1. Zr2NiIn [P4/mmm]: PET-OMat-S (machine-learned potential) bulk modulus 104 GPa
2. TiNiPt3 [Cm]: SevenNet-l3i5 (machine-learned potential) formation energy -0.67 eV per atom
3. GeSn₂ [P3m1], +4.5% uniaxial strain along [0001], other dimensions held: PBEsol lowest optical phonon at the zone centre (negative if imaginary) 24.94 cm⁻¹
4. Ga [Cmcm]: MS-PBEl density of states within about 0.2 eV of the Fermi level 0.353 states/eV per atom, mean Fermi velocity 14.10 10⁵ m/s
5. ZnCdSn₂P₂As₂ [C2]: HSE06 highest zone-centre vibration of the computed cell 335.2 cm⁻¹, energy of mixing from CdSnPAs and ZnSnPAs in the I212121 structure 6.080 meV/atom
6. GaBi₃Se₃Te₃ [Pm]: rVV10 formation energy -0.26 eV per atom
7. SrTaP₂O₈ [C2/m], +2% biaxial strain in the (001) plane: LDA density of states within about 0.4 eV of the Fermi level 0.420 states/eV per atom
8. Rh3Pt6ZnCd2 [C2/m]: PBEsol density of states within about 0.4 eV of the Fermi level 0.796 states/eV per atom, shear modulus (Hill average) 91.02 GPa, Young's modulus (Hill average) 241.8 GPa, highest zone-centre vibration of the computed cell 222.0 cm⁻¹, energy of mixing from RhPt2Zn and RhPt2Cd in the Cmmm structure 5.553 meV/atom, Poisson's ratio (Hill average) 0.328
9. Hf2Mn3Ir [R-3m]: PBEsol (remark: not the ground state) volume 14.3 Å³ per atom
10. Na₂HfTeO₆ [R-3]: TASK hole mass (harmonic mean over directions) 2.663 m_e
11. Ag₃Ga₂ [P-3m1]: PBEsol formation energy 0.03 eV per atom
12. Ba₂MgTe₂F₂ [P-4m2]: PBEsol volume 27.4 Å³ per atom
13. VGaCo₂ [P4/mmm]: LDA net magnetic moment 0.33 μB per atom [experimental value: VGaCo2 (L2_1 Heusler, Fm-3m): saturation moment per atom 0.48 μB]
14. LaCo₂SiGe [I4mm]: mBEEF calculated band gap 0.00 eV
15. Ti2MoNi [P4/mmm]: WC (remark: doubtful) mean Fermi velocity 2.843 10⁵ m/s
16. SnTe3 [P4/mmm]: r2SCAN formation energy -0.06 eV per atom